Computed values

lithium niobite (P6₃/mmc), element: Nb by r²SCAN, with a core hole -> mean Nb 3d5/2 core-level binding energy from core-hole calculations 204.59 eV, range of Nb 3d5/2 core-level binding energies across sites 0.00 eV